Computed values

DFT-LDA run on antipolar orthorhombic (Pbca) ZrO2 with Ca on 6.25% of the cation sites and Nb on 12.5% of the cation sites, stress-free, one quasi-random Zr26Nb4Ca2O64 cell (remark: not checked against measurements) finished: shortest edge of the pseudocubic cell = 4.979 Å, middle edge of the pseudocubic cell = 5.030 Å, longest edge of the pseudocubic cell = 5.207 Å
r2SCAN+rVV10 run on Mo/o-ZrO₂/Mo stack in short circuit ((001)-oriented Pca2_1 film, (110)-oriented metal), 8 cation planes thick, bcc Mo strained to fit the film, abrupt single-domain model, polarization counted from cubic fluorite, with 1/2 F added for each outermost cation at its top interface, polarized toward the top interface (remark: the same calculation in HSE06 missed its lab check) finished: electron barrier (interface that the polarization points away from) = 1.41 eV, electron barrier (interface that the polarization points toward) = 1.54 eV, hole barrier (interface that the polarization points away from) = 2.99 eV, hole barrier (interface that the polarization points toward) = 2.86 eV
PBEsol on HSE06 geometries run on polar orthorhombic hafnium oxide [Pca2₁], La(Hf)–Zr(Hf), charge 0, spin 1/2, about C1 symmetry, nucleus: Hf with 7 O at 2.01 to 2.32 Å, 2.09 Å from the atom with the most spin (remark: a lower, rearranged state exists; the electron may be partly the host's own; the isotropic part lacks core polarization) finished: isotropic ¹⁷⁷Hf hyperfine coupling a = -15.5 MHz, axial ¹⁷⁷Hf hyperfine coupling b (A∥ = a + 2b) = -0.79 MHz
HSE run on wurtzite gallium nitride [P6₃mc], Mn(Ga)–Sc(Ga), charge -1, spin 5/2, about Cs symmetry, nucleus: Sc with 4 N at 2.02 to 2.07 Å, part of the defect, 3.2 Å from the atom with the most spin (remark: not checked against measurements) finished: quadrupole coupling eQVzz/h of ⁴⁵Sc = 8.06 MHz, field-gradient asymmetry η = 0.27